Calculated properties

We ran r2SCAN ΔSCF on r2SCAN+rVV10 geometries on a C atom (bonded to 3 C, and to W of the surface) of intact adsorbed Ru(EtCp)2 on adsorbate-free W(110) (coverage 0.88 × 10¹⁴ cm⁻²) (remark: its lab check passed, but had no case like this; partly dissociated, with a bond stretched by over 18%) and found that its core-level C 1s binding energy (from the Fermi level, calibrated to one measured line) is 283.80 eV. We ran HSE06 on r2SCAN geometries on an In atom (bonded to 5 O at 2.06 to 2.32 Å) (the lower in coupling of 2 such) in amorphous In-Ga-Zn-O (In:Ga:Zn = 3:2:1) (quenched structure 7, no defects) (remark: such values missed their lab check, which had only other elements; a learned potential made the glass) and found that its quadrupole coupling C_Q of ¹¹⁵In is -364 MHz. We ran GGA-PBEsol on the band of the antisymmetric Hf-N stretch of N bonded to two C and Hf (mixed with the rock of CH3 bonded to N; symmetric N-C stretch of CH3 bonded to N; one mode per cell) at the reacting site after the step Ge-O-H* + Hf(NMe2)4 → Ge-O-Hf(NMe2)3* + HNMe2 (earlier: GeCl4 binds at O-H and loses Cl as HCl, then H2O replaces the grafted group's Cl with OH, releasing HCl (three times)) on Q³ α-cristobalite SiO$_2$(101) surface (4.9 SiOH nm⁻²) (cell area 1.6 nm²) (remark: such values missed their lab check in r2SCAN+rVV10; the product may have lower forms) and found that its harmonic wavenumber is 529 cm-1. We ran ωB97M-V/SMD//B3LYP-D4 with no outer waters on the aqueous conversion of [Zr(HPO4)2(OH)(H2O)2]⁻ (pentagonal bipyramidal, singlet, ligand bound by 4 phosphoryl O, protonated at phosphoryl O ×2) to [Zr(HPO4)2(OH)(H2O)3]⁻ (pentagonal bipyramidal, singlet, ligand bound by 3 phosphoryl O, protonated at phosphoryl O ×2) (balanced by liquid water; ligand, in any protonation state: phosphate) (remark: not checked against measurements) and found that its standard Gibbs energy change at 25 °C is 6.7 kJ/mol. When an O atom (bonded to 3 In and 1 Zn; 2.75 Å from the defect) (the higher in coupling of 2 such) at an O vacancy with one H 2.5 Å away (charge -1; as H on metal; the missing O was bonded to 2 In, 1 Ga and 1 Zn; the metals nearest to the vacant site are In at 1.8 Å, In at 1.9 Å, In at 2.7 Å, In at 3.3 Å and Ga at 3.6 Å) in amorphous In-Ga-Zn-O (In:Ga:Zn = 5:1:3) is calculated with r2SCAN meta-GGA (remark: such values missed their lab check; a learned potential made the glass; it may ionize in a larger cell; metals trap two of the electrons, and in HSE06 such forms are almost never as stable as charge +1), the quadrupole coupling C_Q of ¹⁷O is 1.66 MHz and the field-gradient asymmetry η is 0.40. When outward diffusion of O at the Si-terminated C49-TiSi$_2$(021) surface (axes a < c < b, the most weakly bound atom of an adsorbed layer of 9.8 O atoms/nm² (8 per cell), with the others left on the surface, from its most stable site 2.37 to 4.73 Å deep to that up to 2.37 Å deep) is calculated with r2SCAN+rVV10 on rescaled rev-vdW-DF2 geometries (remark: not checked against measurements; the real surface would probably be partly covered by its own adatoms; the layer reconstructs the surface, and other reconstructions may be lower; a whole plane shifted sideways, so it may depend on the slab's size; not the effective barrier, as the route passes a lower minimum that would trap the atom), the energy of the saddle point relative to the starting site (without zero-point energy) is 0.07 eV. We ran PBEsol on HSE06 geometries on the Al–vacancy pair in cubic diamond (C) (charge -1, spin 1, about D3d symmetry, nucleus: C with 3 C at 1.51 to 1.52 Å and 1 Al at 2.02 Å, with the most spin, mean of 6 alike) and found that its isotropic ¹³C hyperfine coupling a is 36.5 MHz, its axial ¹³C hyperfine coupling b (A∥ = a + 2b) is 11.9 MHz and its net spin on the atom (in its Voronoi cell) is 0.212 electrons. When gaseous TiCl4 (name: titanium tetrachloride) is calculated with binary-encounter-Bethe (BEB) theory on G0W0 levels//ωB97X-D3(BJ) (remark: not checked against measurements), the electron-impact ionization rate coefficient (Maxwellian electrons, kT = 2 eV) is 2.3e-16 m³/s, the electron-impact ionization rate coefficient (Maxwellian electrons, kT = 3 eV) is 2.6e-15 m³/s, the electron-impact ionization rate coefficient (Maxwellian electrons, kT = 5 eV) is 2e-14 m³/s and the electron-impact ionization rate coefficient (Maxwellian electrons, kT = 10 eV) is 1.1e-13 m³/s. We ran r2SCAN+rVV10//rev-vdW-DF2 on IrF6 adsorbed on Si-terminated IrSi(011) (axes b < a < c) precovered with 7.6 I per nm² (1.57 nm² cell) (remark: the same calculation in rev-vdW-DF2 missed its lab check on clean surfaces; the layer rearranges into a higher form than its reference, and a lower one may exist; it may split as it lands) and found that its change in adsorption energy from the clean surface (positive if weaker) is 2.01 eV. We ran HSE06 on r2SCAN+rVV10 geometries on ZB Al$_{0.67}$Sc$_{0.33}$N:Hf,C (8.33% of cations replaced by Hf, 8.33% of anions by C) (unstressed, disorder represented by a single Al$_{28}$Sc$_{16}$Hf$_4$C$_4$N$_{44}$ quasirandom cell) (remark: this method missed its lab check) and found that its computed band gap (counting any defect levels) is 2.58 eV. When interfacial diffusion of Bi at the Rh(111)/α-quartz SiO$_2$(0001) coincidence interface with O termination (commensurate 13:4 interface supercell, rotated 13.9°, SiO$_2$ strained -1.5%/-1.5%) is calculated with r2SCAN meta-GGA (remark: this method missed its lab check; an idealized interface; metastable, as the host can rebuild around the defect; the defect probably lies lower away from the interface), the energy of the Bi interstitial or interstitialcy above the most stable state of Bi there is 1.28 eV. We ran PW6B95-D3(BJ)//ωB97X-D3(BJ) on the reactant complex of the gas-phase abstraction Ta((CH3)3CN)(N(CH3)2)3 + CH3 → Ta(CH3C(CH2)(CH3)N)(N(CH3)2)3 + CH4 (calculated as a doublet) (remark: not checked against measurements) and found that its enthalpy at 298 K relative to the separated reactants is -6.3 kJ/mol. When H absorbed interstitially just under the Si-terminated ZrSi$_2$(021) surface (axes c < a < b, the most weakly bound atom of an adsorbed layer of 9.8 H atoms/nm² (6 per cell), with the others left on the surface, most stable site up to 2.58 Å deep) is calculated with rev-vdW-DF2 (remark: this method missed its lab check on pure metals), the energy relative to H on the surface is 0.91 eV. We ran binary-encounter-Bethe (BEB) theory on G0W0 levels//ωB97X-D3(BJ) on gaseous CoEt(CO)3 (name: tricarbonyl(ethyl)cobalt) (remark: not checked against measurements) and found that its total electron-impact ionization cross section at 8 eV is 0.0160 Å², its total electron-impact ionization cross section at 10 eV is 0.425 Å², its total electron-impact ionization cross section at 12 eV is 1.04 Å², its total electron-impact ionization cross section at 15 eV is 2.08 Å², its total electron-impact ionization cross section at 20 eV is 5.38 Å² and its total electron-impact ionization cross section at 30 eV is 11.1 Å². When (CH3)2NNH2* → CH3N(CH2)NH2* + H* on Ru(0001) with 2.9 trimethylenemethane units per nm² preadsorbed (1.02 nm² cell, tmm: trimethylenemethane) is calculated with harmonic transition-state theory on r2SCAN+rVV10//rev-vdW-DF2 (remark: the same calculation in rev-vdW-DF2 missed its lab check on clean surfaces' barriers; the barrier may be too high, as the path starts above the reactants' lowest state; may be too fast, as any rise to the separated fragments isn't counted), the log10 of the forward rate constant in s⁻¹ (200 °C) is 2.7, the log10 of the forward rate constant in s⁻¹ (300 °C) is 4.4, the log10 of the forward rate constant in s⁻¹ (400 °C) is 5.6 and the log10 of the reaction probability per collision from the gas (300 °C, if the layer doesn't block it) is -6.6. When H$_3$PO$_4$ cleavage of the Si-O bond in Si(CH$_2$NH$_2$)(OH)$_2$-OSiH$_3$, a cluster model of a low-k film or silane monolayer, in aqueous solution (extra explicit waters: 3, etchant: 1 M, mechanism: associative) is calculated with r2SCAN-D4/SMD//B3LYP-D4 (remark: this method missed its lab check), the Gibbs energy of the reactant complex relative to the separated reactants (25 °C) is -51.7 kJ/mol, the Gibbs energy of the first transition state relative to the separated reactants (Si-O forms, 25 °C) is -20.8 kJ/mol, the Gibbs energy of the intermediate relative to the separated reactants (adduct, 25 °C) is -29.8 kJ/mol, the Gibbs energy of the second transition state relative to the separated reactants (Si-O breaks and H transfer, 25 °C) is -2.2 kJ/mol and the Gibbs energy of the product complex relative to the separated reactants (25 °C) is -41.6 kJ/mol.